First-principles data

Within WC, Ru7Pt in Fmm2 (-2% uniaxial strain along [010]) is found to have a calculated band gap Eg of 0.00 eV.

Within r2SCAN meta-GGA, Pb2CdSnTe4 in R3m, no. 160 is found to have a mh* (harmonic average over directions) of 0.247 m0.

SnHfMoS6 in P3m1, no. 156 was studied in rev-vdW-DF2, where its average volume per atom equals 21.0 Å³ per atom.

Zn8S5Se2Te in P3m1, no. 156 (+1.5% biaxial strain in the (0001) plane) was studied in PBE0, where its calculated band gap Eg equals 1.92 eV.